Q: What does RPBE ΔSCF on r2SCAN+rVV10 geometries give for a surface Ti atom (bonded to 5 N, and to O of the adsorbate; 0.1 Å below the adsorbate-free surface's top heavy atom; one of 2 alike) beside intact adsorbed acetylacetone (enol) on clean TiN(100) surface (adsorbed at a surface density of 0.86 × 10¹⁴ per cm²) (remark: its lab check passed, but had no case like this; its calibration, in a metal, may not carry over)?
A: The EB(Ti 2p3/2) (EF = 0, calibrated to one experimental line) is 455.00 eV.

Task: estimate the r2SCAN ΔSCF on r2SCAN+rVV10 geometries result for a surface Ti atom (bonded to 7 Si, and to Cl of the adsorbate; level with the adsorbate-free surface's top heavy atom) beside adsorbed atomic Cl on clean C54-TiSi2(001) (adsorbed at a surface density of 0.64 × 10¹⁴ per cm²) (remark: its lab check passed, but had no case like this; the thin slab distorts; the surface is metastable, as it has a lower form; includes a rearrangement of the slab; its calibration, in a metal, may not carry over; a bond of the surface opens).
Answer: EB(Ti 2p3/2) (EF = 0, calibrated to one experimental line) 453.96 eV

Q: What does PBEsol ΔSCF on r2SCAN+rVV10 geometries give for a surface Ti atom (bonded to 5 O, and to N of the adsorbate; 0.8 Å below the adsorbate-free surface's top heavy atom; one of 2 alike) beside the adsorbed product of the step Hf(NMe2)4 → Hf(NMe2)3* + NMe2* on bare anatase TiO2(101) (coverage 0.86 per nm²) (remark: its lab check passed, but had no case like this; its calibration, in a metal, may not carry over; the product may have lower forms; less sure, as electrons probably drifted into a level that the hole pulls down; less sure for a transition metal in a compound)?
A: The Ti 2p3/2 core-level binding energy (CLBE, from the surface's pre-adsorption vacuum level, aligned to one measured peak) is 462.76 eV.